Crystal & Symmetry & Case & Functional & Remark & Result \\
\hline
amorphous Ga-Zn oxide (Ga:Zn = 5:1) & - & Ga atom (neighbours O at 1.84, 1.84 and 1.88 Å; H at 1.55 Å; nearest metal Zn at 3.01 Å; 1.55 Å from the defect) at an O vacancy holding one H (charge -1; as H on metal; the missing O was bonded to 2 Ga and 2 Zn; nearest metals Ga at 1.4 Å, Ga at 1.7 Å, Ga at 2.1 Å, Ga at 3.0 Å and Ga at 3.6 Å) & r2SCAN ΔSCF & not checked against measurements; a learned potential made the glass; metals trap two of the electrons, and in HSE06 such forms are almost never as stable as charge +1; without the cell's charged background, about 0.2 eV higher per unit of positive charge & core-level Ga 2p binding-energy shift (relative to its element's mean in the defect-free film) -0.33 eV \\
amorphous In-Ga-Zn oxide (In:Ga:Zn = 1:3:6) & - & Ga atom (neighbours O at 1.84, 1.90 and 1.91 Å; H at 1.56 Å; nearest metal Zn at 2.91 Å; 1.56 Å from the defect) at an O vacancy holding one H (charge +1; as H on metal; the missing O was bonded to 1 In, 1 Ga and 1 Zn; nearest metals Ga at 2.0 Å, Zn at 2.3 Å, In at 2.7 Å, Zn at 3.3 Å and Zn at 3.5 Å) & HSE06 ΔSCF on r2SCAN geometries & not checked against measurements; a learned potential made the glass; includes a lasting rearrangement of the glass; without the cell's charged background, about 0.2 eV higher per unit of positive charge & core-level Ga 2p binding-energy shift (relative to its element's mean in the defect-free film) 0.19 eV \\
zincblende gallium monoarsenide & F-43m & point defect Sn(As), charge -1, atom: Ga with 3 As at 2.46 Å and 1 Sn at 2.53 Å, 2.5 Å from the defect & r2SCAN ΔSCF & such values missed their lab check, which had only other elements; one k-point can split like atoms by about 0.3 eV & core-level Ga 2p binding-energy shift (relative to the perfect crystal) -0.68 eV; initial-state part of the Ga 2p shift (relative to the perfect crystal) -0.60 eV; final-state (screening) part of the Ga 2p shift (relative to the perfect crystal) -0.08 eV \\
a-InGaZnO (In:Ga:Zn = 2:2:1) & - & Ga atom (with a share of the trapped electrons; neighbours O at 1.89, 1.90 and 1.90 Å; nearest metal In at 2.59 Å; 2.83 Å from the defect) at interstitial H (charge -1; as a hydroxyl; nearest metals Zn at 2.3 Å, Zn at 2.4 Å, Ga at 2.7 Å, Zn at 2.7 Å and Ga at 2.7 Å) & r2SCAN ΔSCF & not checked against measurements; a learned potential made the glass; the structure isn't a minimum in HSE06; metals trap two of the electrons, and in HSE06 such forms are almost never as stable as charge +1; without the cell's charged background, about 0.2 eV higher per unit of positive charge & core-level Ga 2p binding-energy shift (relative to its element's mean in the defect-free film) -0.51 eV \\
amorphous In-Ga-Zn oxide (In:Ga:Zn = 1:1:2) & - & Ga atom (neighbours O at 1.85, 1.87 and 1.88 Å; H at 1.61 Å; nearest metal Zn at 2.85 Å; 1.61 Å from the defect) at an O vacancy holding one H (charge -1; as H on metal; the missing O was bonded to 1 Ga and 2 Zn; nearest metals Zn at 1.6 Å, Zn at 1.9 Å, Ga at 2.0 Å, Zn at 2.9 Å and Ga at 3.3 Å) & r2SCAN ΔSCF & not checked against measurements; a learned potential made the glass; it may ionize in a larger cell; metals trap two of the electrons, and in HSE06 such forms are almost never as stable as charge +1; without the cell's charged background, about 0.2 eV higher per unit of positive charge & core-level Ga 2p binding-energy shift (relative to its element's mean in the defect-free film) -0.17 eV \\
InGaZnO4 (amorphous, low density, 5.24 g/cm³) & - & Ga atom (neighbours O at 1.80, 1.86 and 1.88 Å; H at 1.64 Å; nearest metal Zn at 2.98 Å; 1.64 Å from the defect) at an O vacancy holding two H (charge +2; as one H on metal and a hydroxyl; the missing O was bonded to 2 Ga and 1 Zn; nearest metals Ga at 1.7 Å, Ga at 1.9 Å, In at 4.0 Å, Ga at 4.0 Å and Zn at 4.2 Å) & r2SCAN ΔSCF & not checked against measurements; a learned potential made the glass; without the cell's charged background, about 0.2 eV higher per unit of positive charge & core-level Ga 2p binding-energy shift (relative to its element's mean in the defect-free film) 0.14 eV \\
amorphous In-Ga-Zn oxide (In:Ga:Zn = 1:1:4) & - & Ga atom (neighbours O at 1.85, 1.86, 1.87 and 1.90 Å; nearest metal Zn at 3.07 Å), defect-free, quenched sample 2 & r2SCAN ΔSCF & not checked against measurements; a learned potential made the glass & core-level Ga 2p binding-energy shift (relative to its element's mean in the defect-free film) -0.09 eV \\
a-InGaZnO (In:Ga:Zn = 4:2:3) & - & Ga atom (neighbours O at 1.82, 1.87 and 1.89 Å; H at 1.58 Å; nearest metal Zn at 3.20 Å; 1.58 Å from the defect) at an O vacancy holding one H (charge -1; as H on metal; the missing O was bonded to 1 In, 1 Ga and 2 Zn; nearest metals In at 1.4 Å, In at 2.1 Å, In at 2.1 Å, Zn at 3.0 Å and Ga at 3.4 Å) & r2SCAN ΔSCF & not checked against measurements; a learned potential made the glass; metals trap two of the electrons, and in HSE06 such forms are almost never as stable as charge +1; without the cell's charged background, about 0.2 eV higher per unit of positive charge & core-level Ga 2p binding-energy shift (relative to its element's mean in the defect-free film) 0.21 eV \\
CuAu-I ordered In0.5Ga0.5As & - & point defect Ti(Ga), In and Ga in alternate (001) planes (the real alloy is mostly random), charge +1, atom: Ga with 4 As at 2.46 to 2.51 Å, 4.2 Å from the defect & HSE06 ΔSCF on r2SCAN geometries & such values missed their lab check, which had only other elements; one k-point can split like atoms by about 0.3 eV & core-level Ga 2p binding-energy shift (relative to the perfect crystal) 0.23 eV \\
amorphous Ga2O3 (a-Ga2O3) & - & Ga atom (with a share of the trapped electrons; neighbours O at 1.88, 1.94, 2.04 and 2.07 Å; nearest metal Ga at 2.60 Å; 1.63 Å from the defect) at an O vacancy (charge 0; the missing O was bonded to 3 Ga; nearest metals Ga at 1.4 Å, Ga at 1.6 Å, Ga at 2.1 Å, Ga at 3.0 Å and Ga at 3.4 Å) & HSE06 ΔSCF on r2SCAN geometries & not checked against measurements; a learned potential made the glass & core-level Ga 2p binding-energy shift (relative to its element's mean in the defect-free film) -0.29 eV \\
Si3N4/GaN (polar faces) & - & Ga atom (bonded to 3 N at 1.90 to 1.93 Å; 1.9 Å from the defect's centre; 0.8 Å into the GaN from the interface at the Ga face (0001) of GaN) at an N vacancy (charge +1; 1.4 Å into the GaN from the interface at the Ga face (0001) of GaN) in a stack & r2SCAN ΔSCF on HSE06 geometries & atoms' shifts narrowly missed their lab check; one small model of the interface & core-level Ga 2p binding-energy shift (relative to the same atom without the defect) 0.62 eV \\
a-InGaZnO (In:Ga:Zn = 3:1:1) & - & Ga atom (neighbours O at 1.88, 1.96, 1.96 and 2.01 Å; H at 1.66 Å; nearest metal In at 2.95 Å; 1.66 Å from the defect) at an O vacancy holding one H (charge -1; as H on metal; the missing O was bonded to 3 In and 1 Ga; nearest metals Ga at 1.4 Å, In at 2.0 Å, In at 2.5 Å, In at 3.6 Å and Ga at 3.9 Å) & r2SCAN ΔSCF & not checked against measurements; a learned potential made the glass; metals trap two of the electrons, and in HSE06 such forms are almost never as stable as charge +1; without the cell's charged background, about 0.2 eV higher per unit of positive charge & core-level Ga 2p binding-energy shift (relative to its element's mean in the defect-free film) -0.23 eV \\